First-principles data

| Formula | Space group | Case | Method | Remark | Result |
|---|---|---|---|---|---|
| Mg2Ni | I4/mcm | - | BEEF-vdW | without LO-TO splitting | highest-frequency Γ mode without LO–TO splitting 278 cm⁻¹ |
| Rb<sub>5</sub>NaS<sub>2</sub>Te | #123 | - | HSE06 hybrid DFT | - | mean atomic volume 50.0 Å3/atom |
| HfPb<sub>2</sub>GeO<sub>8</sub> | #71 | using the HfSn<sub>2</sub>GeO<sub>8</sub> cell parameters | DSH | - | calculated band gap 3.47 eV |
| BaNa2La | P4/mmm | on the lattice of BaCa2La | HSE06 hybrid DFT | - | calculated band gap 0.00 eV |